{"formula": "Cd2S4SeZn3", "sg": "Cm", "xc": "DFT-PBE", "cell length a [Å]": 6.927, "length of lattice vector b [Å]": 3.999, "lattice parameter c [Å]": 16.79}
{"formula": "Sn2PbSiGe4", "sg": "Pm", "case": "Bi substituting for Sn (next to 4 Ge), 25% Bi", "xc": "DFT-r2SCAN", "cell length a [Å]": 7.072, "length of lattice vector b [Å]": 4.309, "lattice parameter c [Å]": 7.385, "mean dopant–neighbour distance over the 4 closest atoms [Å]": 2.766, "volume change per atom [%]": 2.326}
{"formula": "ordered Hf0.6Zr0.4N", "sg": "R-3m", "case": "oxygen replacing nitrogen (O_N) (site 1 of 3), 20% O substitution", "xc": "DFT-PBE", "cell length a [Å]": 3.221, "lattice parameter c [Å]": 39.87, "mean dopant–neighbour distance over the 6 closest atoms [Å]": 2.337, "volume change per atom [%]": 0.203}
{"formula": "diaspore (HAlO2)", "sg": "Pnma", "case": "Mg substituting for Al, 25% Mg", "xc": "DFT-PBEsol", "cell length a [Å]": 9.639, "length of lattice vector b [Å]": 2.878, "lattice parameter c [Å]": 4.406, "mean dopant–neighbour distance over the 6 closest atoms [Å]": 2.053, "volume change per atom [%]": 4.609}